{"compound": "clean Si(100)-p(2×2) with buckled dimers", "system": "S atom (in C2H5S; bonded to C, and to Si of the surface) of reacted EtSH (split into C2H5S (on Si) and H (on Si)), θ = 0.85 nm⁻²", "method": "PBEsol ΔSCF on r2SCAN+rVV10 geometries", "remark": "its lab check passed, but had no case like this; other products may be lower", "S 2p3/2 core-level binding energy (CLBE, from the surface's pre-adsorption vacuum level, aligned to one measured peak) [eV]": 167.19}
{"compound": "bare TiN(100)", "system": "MoOF4 adsorbed on a full inhibitor layer of bis(dimethylamino)dimethylsilane (bound by SiMe2(NMe2)2 → SiC4H12N* + C2H6N*; 1.1 per nm²), 1.78 nm² cell", "method": "r2SCAN+rVV10", "remark": "not checked against measurements; its electronic state is in doubt", "molecular adsorption energy (negative if bound) [eV]": -5.00}
{"compound": "an extra O atom in amorphous Ta50N32O18", "system": "in one cell, at the highest saddle of the easiest endless path, with nearby atoms Ta 1.99, Ta 2.02, Ta 2.08 Å away", "method": "r²SCAN", "remark": "a learned potential made the glass", "net Bader charge of the oxygen atom [e]": -1.32, "O partial volume (approx.) [Å^3]": 11.1, "max. displacement u_max of the host atoms (reached by Ta) [angstrom]": 0.43}
{"compound": "amorphous In-Ga mixed oxide with a molar In-to-Ga ratio of 3:1", "system": "O atom (neighbours Ga at 1.78 Å (which has 4 O), In at 2.15 Å (6 O), In at 2.15 Å (5 O); 3.81 Å from the defect) at interstitial H (charge -1; as H on metal; nearest metals In at 1.8 Å, In at 1.9 Å, Ga at 3.1 Å, In at 3.2 Å and In at 3.4 Å)", "method": "HSE06 on r2SCAN geometries", "remark": "such values missed their lab check; a learned potential made the glass; usually not the lowest form at this charge; includes a lasting rearrangement of the glass", "¹⁷O C_Q [MHz]": 4.52, "electric field gradient asymmetry parameter": 0.67}